First-principles data

PBEsol predicts that NaAgIn2S4 in I-4 has an enthalpy of formation of -0.65 eV/atom.